Calculated properties

- transition state for N diffusion into Al-terminated RuAl(100), end states: most stable surface site and most stable subsurface site down to 2.15 Å, moving atom: the most weakly adsorbed of 7 N per cell (9.8 nm⁻²), others remain adsorbed: rev-vdW-DF2 height of N above the clean surface's top atoms -1.17 Å, distance from N to the nearest Ru 1.79 Å, distance from N to the nearest Al 2.13 Å, distance from N to the nearest other N of the layer 3.44 Å, Bader charge of N -1.60 e
- subsurface interstitial N in stepped Mo(321), 1.8 N atoms/nm², lowest-energy site 2.15–4.3 Å below the surface: rev-vdW-DF2 height of N above the clean surface's top atoms -5.20 Å, distance from N to the nearest Mo 1.95 Å, Bader charge of N -1.44 e
- Rh(100) slab with a single N-for-Rh substitution at 1.8 Å depth, optimized geometry has N off its nominal site: rev-vdW-DF2 height of N above the clean surface's top atoms 0.41 Å, displacement of N from the lattice site 2.23 Å, distance from N to the nearest Rh 1.97 Å, Bader charge of N -0.77 e, largest displacement of a host atom 0.05 Å
- subsurface N interstitial in Ir(111), N: 1.7 at./nm², strongest-binding site ≤ 2.15 Å deep: rev-vdW-DF2 height of N above the clean surface's top atoms -0.39 Å, distance from N to the nearest Ir 1.93 Å, Bader charge of N -0.81 e
- N in place of one Si atom 0.3 Å below the Ni/Si-terminated NiSi(111) surface, axes b < a < c, N relaxes off the site: rev-vdW-DF2 height of N above the clean surface's top atoms 0.30 Å, displacement of N from the lattice site 2.03 Å, distance from N to the nearest Si 1.75 Å, distance from N to the nearest Ni 2.10 Å, Bader charge of N -1.80 e, largest displacement of a host atom 0.36 Å
- atomic nitrogen incorporated interstitially in tetragonal MoSi$_{2}$ just below its Si-terminated (112) facet, N coverage 4.8 atoms/nm² (4 per cell), most weakly bound atom at its most stable site 2.15–4.3 Å below the surface, the rest staying adsorbed: rev-vdW-DF2 height of N above the clean surface's top atoms -3.42 Å, distance from N to the nearest Si 1.77 Å, distance from N to the nearest Mo 1.98 Å, distance from N to the nearest other N of the layer 4.72 Å, Bader charge of N -1.96 e
- nitrogen replacing one titanium atom 0.6 Å below the C54 TiSi$_{2}$(131) surface terminated by silicon and titanium, nitrogen atom shifts off its nominal site on relaxing, crystal axes a < b < c: rev-vdW-DF2 (remark: metastable, as the impurity lies lower away from the site) height of N above the clean surface's top atoms -0.02 Å, displacement of N from the lattice site 1.61 Å, distance from N to the nearest Si 1.71 Å, Bader charge of N -1.96 e, largest displacement of a host atom 0.49 Å
- subsurface N interstitial in Ru(10$\bar{1}$0), 1.4 N atoms/nm², lowest-energy site 2.15–4.3 Å below the surface: rev-vdW-DF2 height of N above the clean surface's top atoms -3.76 Å, distance from N to the nearest Ru 1.99 Å, Bader charge of N -1.03 e
- saddle-point configuration for an inward N hop at the Cu(100) surface, 1.7 N atoms per nm², between the lowest-energy site up to 2.15 Å below the surface and the lowest-energy site 2.15–4.3 Å below it: rev-vdW-DF2 height of N above the clean surface's top atoms -2.21 Å, distance from N to the nearest Cu 1.83 Å, Bader charge of N -1.05 e